Computed values

Task: estimate the r2SCAN+rVV10 result for NpSc₂Ag₂Se₆ [C2/m, monoclinic].
Answer: electron effective mass m_n* (density of states) 7.3 mₑ, CB effective density of states at 300 K 5e+20 per cm³, energy separation to the next conduction band of the same spin 0.00 eV, hole effective mass m_p* 0.80 mₑ, valence band DOS mass 1.3 mₑ and 300 K effective density of valence-band states N_V 3.8e+19 per cm³

Task: estimate the r2SCAN+rVV10 result for Sr₃BaAs₃ [P2₁3, cubic].
Answer: barium 5p occupation number per atom 6.0, occupied Ba 5p band center relative to the Fermi level -12.71 eV, arsenic 4s occupation number per atom 1.8, occupied As 4s band center relative to the Fermi level -8.98 eV, arsenic 4p occupation number per atom 4.8 and occupied As 4p band center relative to the Fermi level -0.89 eV